Calculated properties

HSE06 gives Cs4TlAgMn2Cl12 in Cmmm a theoretical band gap of 0.00 eV. r2SCAN predicts that SrIn2GeO6 in Cmmm has a density of 5.93 g/cm³, an energy above competing phases of 271 meV/atom and a cohesive energy of 4.69 eV/atom. r2SCAN predicts that In2RuSbO8 in P2/c has a largest atomic moment of 1.43 μB, a magnetisation of 0.00 T and a lead of parallel spins over the best other order of -36 meV per magnetic atom. r2SCAN gives the (01-12) surface of Ta3B in R-3c a surface energy of 2.68 J/m². r2SCAN gives WNiRu in P4/nmm an energy of formation of 0.13 eV per atom. r2SCAN+U predicts that Mn5Ga2O8 in I-42m has a volume of 13.4 Å³ per atom. r2SCAN+U+rVV10 gives V2WO7 in P2_1/c a density of 6.19 g/cm³ and an energy above competing phases of 52 meV/atom. Experiment gives V2WO7 (monoclinic, C2) a density of 5.41 g/cm³ (directly measured, not X-ray). r2SCAN predicts that La2TiAu4O2 in P2_1/m has an energy of formation of -1.73 eV per atom.